First-principles data

compound; symmetry; case; theory; result
Mg2CdS3; Cc; -; r2SCAN meta-GGA; average volume per atom 23.5 Å3/atom
Pb5SeTe4; C2/m; biaxial ε∥ = +3%, (010) plane; DFT (PBEsol); "strain-induced change in total energy 14.96 meV per atom; mean biaxial stress (tension positive) 2.354 GPa"
POFCl2; P2_1/c; at 8 gigapascals; rVV10; frequency of the lowest Γ-point optical mode (negative values denote imaginary frequencies) 76.94 cm-1
NbHfAgO5; C2/c; -; r2SCAN meta-GGA; average volume per atom 15.7 Å3/atom
zinc silicon nitride (ZnSiN2); P3m1; at 3 gigapascals; PET-MAD-S 1.6 (machine-learned potential); average volume per atom 10.3 Å3/atom
Ag4Ti2SeSTe4; Cm; -; PET-MAD-S 1.6 (machine-learned potential); bulk modulus B0 46 GPa
Al2BP3; P3m1; biaxial ε∥ = -1%, (0001) plane; HSE06 hybrid DFT; theoretical minimum direct band gap 2.221 eV
PdAgP; F-43m; -; vdW-DF-cx; "DOS near EF (about ±0.2 eV) 0.529 states/eV per atom; mean Fermi velocity ⟨vF⟩ 7.440 10⁵ m/s"